Simulation summary

crystal	symmetry	case	method	remark	result
CeCuOS	P4/nmm	-	BEEF-vdW	-	density of electronic states g(E) within roughly 0.2 eV on either side of the Fermi level 1.516 states/eV per atom; spin polarisation near the Fermi level 99.97 %; maximum local spin moment 0.954 μ_B
InGa3AsSb3	R3m	-	HSE06	-	density of electronic states g(E) within roughly 0.2 eV on either side of the Fermi level 0.034 states/eV per atom; G_VRH 30.79 GPa; Young's modulus (Voigt–Reuss–Hill average) 77.34 GPa; C11 95.47 GPa; C12 33.25 GPa; C13 26.63 GPa
La3FeGe	P4mm	-	N12	-	density of electronic states g(E) within roughly 0.2 eV on either side of the Fermi level 0.515 states/eV per atom
AuCu	P213	-	PBEsol	-	density of electronic states g(E) within roughly 0.2 eV on either side of the Fermi level 0.360 states/eV per atom
Ga2SbSe	P4/mmm	-	PBEsol	-	density of electronic states g(E) within roughly 0.2 eV on either side of the Fermi level 0.334 states/eV per atom
ZrAl2Si	I4/mmm	-	LDA	-	density of electronic states g(E) within roughly 0.2 eV on either side of the Fermi level 0.425 states/eV per atom; Fermi-surface average of v_F 5.068 10⁵ m/s; polarization-averaged intraband plasma energy 4.847 eV; bare in-plane plasma frequency ω_p,ab 4.482 eV; Drude ħω_p (c-axis component) 5.505 eV; (ρλ)_avg over directions 12.43 10⁻¹⁶ Ω m²
LaRu2SiAs	I4mm	under biaxial strain of +1% in the (001) plane, other dimensions fixed	MS-B86bl	-	density of electronic states g(E) within roughly 0.2 eV on either side of the Fermi level 0.419 states/eV per atom; strain energy 4.059 meV atom⁻¹; mean in-plane stress (negative in compression) 3.635 GPa
La2Au4ZnGaIn2	C222	-	HSE06	-	density of electronic states g(E) within roughly 0.2 eV on either side of the Fermi level 0.486 states/eV per atom
IrAl3	Cmcm	-	mBEEF	-	density of electronic states g(E) within roughly 0.2 eV on either side of the Fermi level 0.200 states/eV per atom
RuB	P-6m2	+2.4% biaxial strain in the (11-20) plane	LAK	-	density of electronic states g(E) within roughly 0.2 eV on either side of the Fermi level 0.284 states/eV per atom; Fermi-surface average of v_F 6.526 10⁵ m/s; strain energy 23.59 meV atom⁻¹; mean in-plane stress (negative in compression) 14.83 GPa
Cr2Tl	I4/mmm	-	r2SCAN	-	density of electronic states g(E) within roughly 0.2 eV on either side of the Fermi level 0.797 states/eV per atom; Fermi-surface average of v_F 3.450 10⁵ m/s
RhPt5	C2/m	-	LDA	-	density of electronic states g(E) within roughly 0.2 eV on either side of the Fermi level 1.866 states/eV per atom
Cu2ZnSnSe3Te	Cm	(001)-plane biaxial strain: -1.2%	PBEsol	-	density of electronic states g(E) within roughly 0.2 eV on either side of the Fermi level 0.085 states/eV per atom; strain energy 1.461 meV atom⁻¹; mean in-plane stress (negative in compression) -0.836 GPa
MgY2Sc	P4/mmm	-	MS-B86bl	-	density of electronic states g(E) within roughly 0.2 eV on either side of the Fermi level 1.585 states/eV per atom; Fermi-surface average of v_F 1.683 10⁵ m/s
In2Ag2SnSb	P4mm	-	r²SCAN+rVV10	-	density of electronic states g(E) within roughly 0.2 eV on either side of the Fermi level 0.339 states/eV per atom
SrMgPt2Sn	I-4m2	-	r2SCAN	-	density of electronic states g(E) within roughly 0.2 eV on either side of the Fermi level 0.429 states/eV per atom; polarization-averaged intraband plasma energy 5.129 eV; bare in-plane plasma frequency ω_p,ab 5.355 eV; Drude ħω_p (c-axis component) 4.644 eV; (ρλ)_avg over directions 13.92 10⁻¹⁶ Ω m²; ρλ figure of merit for basal-plane transport 12.28 10⁻¹⁶ Ω m²
V2MoPd	P4/nmm	-	PBEsol	-	density of electronic states g(E) within roughly 0.2 eV on either side of the Fermi level 0.747 states/eV per atom; G_VRH 52.19 GPa; Young's modulus (Voigt–Reuss–Hill average) 145.0 GPa; C11 334.9 GPa; C12 170.1 GPa; C13 165.4 GPa
TiZnIn2	P4/mmm	on the lattice of ScZnIn2	rMS-RPBEl	-	density of electronic states g(E) within roughly 0.2 eV on either side of the Fermi level 0.401 states/eV per atom
AuAl	Pnma	-	HISS	doubtful: it relaxed to a cell whose proportions differ from the given one's by over 8%	density of electronic states g(E) within roughly 0.2 eV on either side of the Fermi level 0.189 states/eV per atom
TaNbMo8	Cmmm	+2% biaxial strain in the (001) plane	r²SCAN+SOC	doubtful	density of electronic states g(E) within roughly 0.2 eV on either side of the Fermi level 0.458 states/eV per atom; strain energy 14.04 meV atom⁻¹
La4Sc	I4/m	-	r2SCAN	-	density of electronic states g(E) within roughly 0.2 eV on either side of the Fermi level 1.488 states/eV per atom; polarization-averaged intraband plasma energy 3.286 eV; bare in-plane plasma frequency ω_p,ab 3.073 eV; Drude ħω_p (c-axis component) 3.674 eV; (ρλ)_avg over directions 15.70 10⁻¹⁶ Ω m²; ρλ figure of merit for basal-plane transport 18.44 10⁻¹⁶ Ω m²
Cd3SnSe2Te2	Fmm2	-	PBEsol	-	density of electronic states g(E) within roughly 0.2 eV on either side of the Fermi level 0.194 states/eV per atom
V3Cu5	Amm2	-	PBEsol	doubtful	density of electronic states g(E) within roughly 0.2 eV on either side of the Fermi level 0.919 states/eV per atom; spin polarisation near the Fermi level -15.64 %; maximum local spin moment 1.150 μ_B
Ca2GaSi3	Pmm2	-	r2SCAN	-	density of electronic states g(E) within roughly 0.2 eV on either side of the Fermi level 0.382 states/eV per atom; polarization-averaged intraband plasma energy 4.780 eV; (ρλ)_avg over directions 15.94 10⁻¹⁶ Ω m²
L21 TaNi2Al	-	under biaxial strain of +1% in the (001) plane, other dimensions fixed	PBEsol	-	density of electronic states g(E) within roughly 0.2 eV on either side of the Fermi level 0.595 states/eV per atom; Fermi-surface average of v_F 3.582 10⁵ m/s; strain energy 3.476 meV atom⁻¹; mean in-plane stress (negative in compression) 4.172 GPa
Ca2Ni3P4	P-4m2	-	LAK	-	density of electronic states g(E) within roughly 0.2 eV on either side of the Fermi level 0.449 states/eV per atom
Ti2PdN	P63/mmc	-	LDA	-	density of electronic states g(E) within roughly 0.2 eV on either side of the Fermi level 0.820 states/eV per atom
W2CoIr3	R-3m	on the lattice of Nb2CoIr3	PBEsol	-	density of electronic states g(E) within roughly 0.2 eV on either side of the Fermi level 1.298 states/eV per atom; spin polarisation near the Fermi level -18.57 %; maximum local spin moment 1.004 μ_B
Pb7Si	R3m	-	LDA	-	density of electronic states g(E) within roughly 0.2 eV on either side of the Fermi level 0.201 states/eV per atom; G_VRH 16.14 GPa; Young's modulus (Voigt–Reuss–Hill average) 42.45 GPa; C11 62.01 GPa; C12 27.11 GPa; C13 25.00 GPa
SrLa2Cu	P4mm	in the unit cell of SrLa2Ag	PBEsol	-	density of electronic states g(E) within roughly 0.2 eV on either side of the Fermi level 1.193 states/eV per atom; Fermi-surface average of v_F 2.501 10⁵ m/s; polarization-averaged intraband plasma energy 3.129 eV; bare in-plane plasma frequency ω_p,ab 3.338 eV; Drude ħω_p (c-axis component) 2.660 eV; (ρλ)_avg over directions 18.61 10⁻¹⁶ Ω m²
Pd4AuIn	C2/m	at 3 GPa	PBEsol	-	density of electronic states g(E) within roughly 0.2 eV on either side of the Fermi level 0.471 states/eV per atom
V4ZnAlN2	P-6m2	-	LDA	-	density of electronic states g(E) within roughly 0.2 eV on either side of the Fermi level 0.624 states/eV per atom